Computed values

crystal & space group & case & theory & result \\
\hline
MoS$_2$ (moly disulfide) & - & two-dimensional crystal & DFT (PBEsol) & electron affinity χ 4.2 eV \\
ordered Ga$_{0.4}$Al$_{0.6}$Sb (11$\bar{2}$0) surface & R3m & film 6.6 angstroms in thickness & DFT (PBE) & electron affinity χ 4.7 eV \\
ordered HfGe$_{0.5}$Si$_{0.5}$O$_4$ & I$\bar{4}$ & - & r2SCAN+rVV10 & atomic volume 10 A^3/atom \\
Bi2SSeTe & R3m & sheet, 3 layers & PET-OMAD-S+D3(BJ) (machine-learned potential) & cleavage energy E$_{cl}$ 0.7 J/m2 \\